DFT results

Compound & Symmetry & System & Method & Remark & Result \\
\hline
triclinic Si$_5$C$_3$ & P1, triclinic & - & LDA & - & density of states within about 0.4 eV of the Fermi level 0.107 states/eV per atom \\
trigonal ordered Mg$_{0.5}$Cd$_{0.5}$Se(11$\bar{2}$0) surface & P3m1, trigonal & 8.6 Å thin film & GGA-PBEsol & - & ionization potential 6.11 eV \\
trigonal MgCd$_3$Zn$_4$O$_8$ & P3m1, trigonal & - & GGA-PBEsol & - & volume 13.4 Å³ per atom \\
monoclinic ordered Ge$_{0.8}$Si$_{0.2}$ & C2/m, monoclinic & Bi$_\text{Ge}$ (site 2 of 4), sublattice concentration 1/24 & r²SCAN & doubtful: it includes the strain energy of another functional's geometry & substitution energy 1.56 eV \\